Formula & Symmetry & Case & Functional & Remark & Result \\
\hline
indium oxide chloride & - & ultrathin sheet & PBE & - & calculated smallest direct gap 3.038 eV \\
tetragonal yttrium orthoniobate & P-4m2 & - & r2SCAN & - & formation enthalpy -3.27 eV atom⁻¹ \\
hexagonal barium tantalum oxide Ba4Ta2O9 & P63/m & -1.2% (0001) biaxial strain & PBEsol & without LO-TO splitting & ω_max(Γ) 798 cm⁻¹ \\
rhombohedral Hf2Ti2C3N & R-3m & +3% uniaxial deformation along [0001] & PET-OMAD-S (machine-learned potential) & - & volume 11.1 Å³/atom \\